First-principles data

rigid-ion Morse (force field) predicts that Zr2TiSnO8 (space group Pmma) has a polycrystalline shear modulus in the Voigt-Reuss-Hill approximation of 115.3 GPa, a Hill-averaged Young's modulus of 298.7 GPa, an ω$_{max}$(Γ) of the simulation cell of 957.9 cm⁻¹, a ν$_{H}$ of 0.295, a polycrystalline longitudinal sound velocity of 8.514 km s⁻¹ and a polycrystalline transverse sound velocity of 4.589 km s⁻¹.